CrB-type LaGa (Cmcm), (100) surface, 6.7 Å film | MS-PBEl | work function 3.02 eV
BaMgAuZn (R3m), (11-20) surface, 9.4 Å film | HSE12s+SOC | work function 3.06 eV
hexagonal Mg3ZnAl3Ge2 (10-10) (P-62m, no. 189), film 17.5 angstroms in thickness | GGA-PBEsol | work function 3.82 eV
tetragonal V2Pt3 (110) (I4/mmm, no. 139), film 7.6 angstroms in thickness | GGA-PBEsol | work function 5.00 eV
tetragonal Mo3Ge2Si4 (001) (I4/mmm, no. 139), film 11.9 angstroms in thickness | HSE06 hybrid DFT | work function 4.61 eV
orthorhombic Ti2VSi2Ge (010) (Cmmm, no. 65), film 12.8 angstroms in thickness | HSE06 hybrid DFT | work function 3.79 eV
Zr2TiCu, (110)-oriented film, thickness ≈ 11 Å | GGA-PBEsol | work function 3.90 eV
TiIrAl2 (I-4m2), (100) surface, 5.8 Å film | HSE06 hybrid DFT | work function 4.28 eV
ScTiCo2 (Fm-3m), (110) surface, 8.5 Å film | GGA-PBEsol | work function 4.00 eV
Mo2CoNi2Si4 (P-3m1), (11-20) surface, 3.8 Å film | r2SCAN meta-GGA | work function 4.68 eV
tetragonal Co3Cu4 (100) (I4mm, no. 107), film 5.0 angstroms in thickness | r2SCAN meta-GGA (remark: doubtful: the cells may differ in a second way, such as a distortion that only some of them made, so their differences needn't come from the stated change) | work function 4.56 eV
BaRh2In5, (010)-oriented film, slab thickness of about 8 Å, indexed in the ordered cell, In atoms nearest the surface replaced with Ga | GGA-PBEsol | work function 3.90 eV